Calculated properties

Compound  Symmetry  Case  Functional  Remark  Result
the aqueous oxidation of the Si-Si bond of SiH2-SiH2 in the ring SiH2(SiH2)5 (a cluster model of amorphous silicon) by H2O2  -  3 further explicit waters, etchant at 1 mol/L, multistep oxidation  ωB97M-V/SMD//B3LYP-D4  this method missed its lab check  gas-phase electronic part of the Gibbs energy barrier at 25 °C 76.4 kJ/mol; continuum solvation part of the Gibbs energy barrier at 25 °C 3.7 kJ/mol; zero-point part of the Gibbs energy barrier at 25 °C -3.4 kJ/mol; thermal enthalpy part of the Gibbs energy barrier at 25 °C 0.6 kJ/mol; entropic (-TΔS) part of the Gibbs energy barrier at 25 °C 51.5 kJ/mol
amorphous indium gallium zinc oxide with an atomic ratio of In:Ga:Zn = 1:2:1  -  In atom (neighbours O at 2.13, 2.15, 2.22, 2.36 and 2.64 Å; H at 1.70 Å; nearest metal Zn at 2.87 Å; 1.7 Å from the defect) at interstitial H (charge -1; as H on metal; nearest metals In at 1.7 Å, Ga at 2.5 Å, Ga at 3.1 Å, Ga at 3.1 Å and In at 3.2 Å)  LAK ΔSCF on r²SCAN geometries  not checked against measurements; a learned potential made the glass; usually not the lowest form at this charge; without the cell's charged background, about 0.2 eV higher per unit of positive charge  core-level In 3d binding-energy shift (relative to its element's mean in the defect-free film) -0.26 eV
reconstructed hydroxylated hexagonal La2O3(0001) with OH groups after adsorption of 3.3 HCl/nm²  -  removal of one surface atom as H2O(g), cell area 1.20 nm²  rev-vdW-DF2//r²SCAN+rVV10  not checked against measurements; a rebuilt layer, which a real surface needn't reach; an upper bound  removal energy (at the easiest site found, with any ligands taken from the surface) 1.71 eV
amorphous indium gallium zinc oxide with an atomic ratio of In:Ga:Zn = 1:3:6  -  12 O atoms (those within 4 Å of the defect) at an O vacancy (charge 0; the missing O was bonded to 1 Ga and 3 Zn; nearest metals Ga at 1.4 Å, Zn at 1.7 Å, Zn at 1.8 Å, Zn at 2.5 Å and Zn at 3.5 Å)  r²SCAN  not checked against measurements; a learned potential made the glass  mean initial-state O 1s binding-energy shift (relative to the same atoms without the defect) -0.04 eV
rutile-type SnO2(110) bearing 4.7 terminal F/nm² and 4.7 bridging F/nm² after fluorination  -  etch step *SnF2 + HCl(g) → *SnF2-Cl + H (on 1 O) (HCl splitting its H-Cl bond), r(Sn–O) 2.02, 2.02, 2.03 and 2.03 Å, r(Sn–F) 2.08 and 2.08 Å in the initial state, 1.29 nm² cell  HSE06-D3(BJ)//r²SCAN+rVV10  not checked against measurements; sensitive to the slab's thickness  reaction energy (from the separated reactants to the product) 0.95 eV
Rh(Me-amd)(CO)2 adsorbed on Rh(111) precovered with 23.5 B per nm²  -  1.57 nm² cell, Me-amd: N,N'-dimethylacetamidinate  RPBE//rev-vdW-DF2  the same calculation in rev-vdW-DF2 missed its lab check on clean surfaces; the surface itself rearranges; an adsorbed state may be short-lived; the layer has a lower arrangement that the search missed; the search may have missed a lower arrangement of the layer  adsorption energy (negative if bound) 0.08 eV
zinc-blende ZnS  F-43m  complex of the zinc vacancy and substitutional aluminum on the zinc site, charge-state-specific ground-state geometry  r²SCAN  not checked against measurements  relaxation volume (charge -1, Fermi level at the valence band top) -9.0 Å³; relaxation volume (charge -1, Fermi level at the conduction band bottom) -18.4 Å³; slope of the formation energy with tensile biaxial strain in the (001) plane (charge -1, Fermi level at the valence band top, minimum over orientations) 30 meV/%; slope of the formation energy with tensile biaxial strain in the (001) plane (charge -1, Fermi level at the valence band top, maximum over orientations) 38 meV/%; slope of the formation energy with tensile strain under uniaxial stress along [110] (charge -1, Fermi level at the valence band top, minimum over orientations) 13 meV/%; slope of the formation energy with tensile strain under uniaxial stress along [110] (charge -1, Fermi level at the valence band top, maximum over orientations) 20 meV/%
zinc-blende GaAs  F-43m  Ga on As's site next to S on As's site, charge 0, spin 1/2, about C1 symmetry, nucleus: Ga with 1 Ga at 2.37 Å and 3 As at 2.46 to 2.47 Å, 2.37 Å from the atom with the most spin  r²SCAN on HSE06 geometries  sensitive to the k-mesh  net spin on the atom (in its Voronoi cell) 0.002 electrons